First-principles data

Crystal & Symmetry & Case & Method & Remark & Hall carrier concentration n$_H$ at 295 K (from the magnitude of the mean R$_H$) [×10²² cm⁻³] & 295 K Hall mobility per nm of MFP [cm²/Vs] \\
\hline
LaCoGe3 & I4mm & r2SCAN structure & PBEsol + Boltzmann transport with a constant mean free path & the same calculation in r2SCAN missed its lab check & 4.79 & 0.635 \\
cubic perovskite BaNbO$_3$ & - & r2SCAN structure & r²SCAN + Boltzmann transport with a constant mean free path & this method missed its lab check & 1.93 & 2.12 \\
D024 TiPd3 & P63/mmc & r2SCAN structure & HSE06 + Boltzmann transport with a constant mean free path & the same calculation in r2SCAN missed its lab check & 0.740 & 2.24 \\
Zr$_5$CSb$_3$ & P6$_3$/mcm, #193 & r2SCAN structure & r²SCAN + Boltzmann transport with a constant mean free path & this method missed its lab check & 0.883 & 2.75 \\
Ru$_2$B$_3$ & P6$_3$/mmc, #194 & r2SCAN structure & r²SCAN + Boltzmann transport with a constant mean free path & this method missed its lab check & 2.86 & 1.48 \\
Na$_3$Pt$_4$Ge$_4$ & I-43m, #217 & r2SCAN structure & r²SCAN with spin–orbit coupling + Boltzmann transport with a constant mean free path & the same calculation in r2SCAN missed its lab check & 23.5 & 0.0985 \\
Sc$_3$Ni$_2$Si$_3$ & Cmcm, #63 & r2SCAN structure, axes a < b < c & PBEsol + Boltzmann transport with a constant mean free path & the same calculation in r2SCAN missed its lab check & 1.77 & 1.34 \\
Ca$_2$Ag$_7$ & Cmcm, #63 & r2SCAN structure, axes b < a < c & r²SCAN + Boltzmann transport with a constant mean free path & this method missed its lab check & 1.66 & 2.26 \\
β-MgPd$_3$ & Pm-3m, #221 & r2SCAN structure & LAK + Boltzmann transport with a constant mean free path & the same calculation in r2SCAN missed its lab check & 28.9 & 0.250 \\
D022 VNi$_3$ & - & r2SCAN structure & HSE06 + Boltzmann transport with a constant mean free path & the same calculation in r2SCAN missed its lab check & 5.18 & 0.968 \\
Zr$_5$Al$_3$C & P6$_3$/mcm, #193 & r2SCAN structure & LAK + Boltzmann transport with a constant mean free path & the same calculation in r2SCAN missed its lab check; so anisotropic that a polycrystal's value can lie far from the mean & 4.00 & 0.968 \\
NbVP & Pnma, #62 & r2SCAN structure, axes b < a < c & LAK + Boltzmann transport with a constant mean free path & the same calculation in r2SCAN missed its lab check & 3.75 & 1.43 \\
YRhSn & P-62m, #189 & r2SCAN structure & PBEsol + Boltzmann transport with a constant mean free path & the same calculation in r2SCAN missed its lab check; so anisotropic that a polycrystal's value can lie far from the mean & 1.52 & 2.12 \\
LaTe$_2$ & Pma2, #28 & r2SCAN structure, axes b < a < c & PBEsol + Boltzmann transport with a constant mean free path & the same calculation in r2SCAN missed its lab check; without dispersion, so weakly bound layers or chains may lie too far apart; so anisotropic that a polycrystal's value can lie far from the mean & 0.0862 & 5.34 \\